Calculated properties

| Formula | Symmetry | Method | Remark | Result |
|---|---|---|---|---|
| Mn2CrO6 | P-31m | DFT (r2SCAN) | - | average manganese spin moment with its induced spin polarisation included 2.85 Bohr magnetons; average chromium spin moment with its induced spin polarisation included 1.87 Bohr magnetons |
| WCuBa2O6 | I4/mmm | r²SCAN+U | - | average copper spin moment with its induced spin polarisation included 1 Bohr magnetons |
| CrKP2Se2S5 | C2 | r²SCAN+rVV10 | - | average chromium spin moment with its induced spin polarisation included 3 Bohr magnetons |
| RuCoBaO5 | P-1 | DFT (r2SCAN) | - | average cobalt spin moment with its induced spin polarisation included 3.45 Bohr magnetons |
| PaCoBaO5 | C2/c | r²SCAN+U | - | average cobalt spin moment with its induced spin polarisation included 4 Bohr magnetons |
| MnSr5S6 | C2/m | r²SCAN+rVV10 | - | average manganese spin moment with its induced spin polarisation included 5 Bohr magnetons |
| CuCaBaO3 | C2/m | DFT (r2SCAN) | - | average copper spin moment with its induced spin polarisation included 0.55 Bohr magnetons |
| Ru2BaO8 | C2/m | DFT (r2SCAN) | - | average ruthenium spin moment with its induced spin polarisation included 0.99 Bohr magnetons |
| RuNi2V | P4/mmm | DFT (r2SCAN) | - | average vanadium spin moment with its induced spin polarisation included 0.70 Bohr magnetons |
| NiCrB | C2/m | DFT (r2SCAN) | With all its spins parallel, the crystal lies 127 meV per spin above this order in r2SCAN, which is far less than in the model. So its spins don't follow the model, and none of these values can be relied on | average chromium spin moment with its induced spin polarisation included 2.04 Bohr magnetons |
| Bi3OsO7 | P21 | DFT (r2SCAN) | - | average osmium spin moment with its induced spin polarisation included 2.45 Bohr magnetons |
| CsFeS2O8 | P-3 | r²SCAN+U | - | average iron spin moment with its induced spin polarisation included 5 Bohr magnetons |
| EuRbPS4 | P21/m | r²SCAN+U | - | average europium spin moment with its induced spin polarisation included 6.98 Bohr magnetons |
| NiCu2Cs2F6 | C2/m | r²SCAN+U | - | average nickel spin moment with its induced spin polarisation included 2 Bohr magnetons |
| Ti4MnNiZnMgO12 | P1 | r²SCAN+U | - | average nickel spin moment with its induced spin polarisation included 2 Bohr magnetons; average manganese spin moment with its induced spin polarisation included 5 Bohr magnetons |
| InZnCo2 | Pmmm | DFT (r2SCAN) | - | average cobalt spin moment with its induced spin polarisation included 1.54 Bohr magnetons |
| NaYMnBr6 | P-31c | r²SCAN+U+rVV10 | - | average manganese spin moment with its induced spin polarisation included 5 Bohr magnetons |
| RhCaSbO6 | P-31c | DFT (r2SCAN) | - | average rhodium spin moment with its induced spin polarisation included 1.99 Bohr magnetons |
| Fe4Hf3P4 | Immm | DFT (r2SCAN) | - | average iron spin moment with its induced spin polarisation included 1.97 Bohr magnetons |
| GaCrV2 | P42/mmc | DFT (r2SCAN) | With all its spins parallel, the crystal lies 84 meV per spin above this order in r2SCAN, which is far less than in the model. So its spins don't follow the model, and none of these values can be relied on | average vanadium spin moment with its induced spin polarisation included 1.39 Bohr magnetons; average chromium spin moment with its induced spin polarisation included 2.79 Bohr magnetons |
| Ra2TaMoO6 | Fm-3m | DFT (r2SCAN) | - | average molybdenum spin moment with its induced spin polarisation included 2.86 Bohr magnetons |
| ScGeMoO6 | P42nm | r²SCAN+U | - | average molybdenum spin moment with its induced spin polarisation included 1 Bohr magnetons |
| TlPbVCl6 | P312 | r²SCAN+U+rVV10 | - | average vanadium spin moment with its induced spin polarisation included 2 Bohr magnetons |
| CrPSe3 | Pnma | r²SCAN+rVV10 | - | average chromium spin moment with its induced spin polarisation included 3 Bohr magnetons |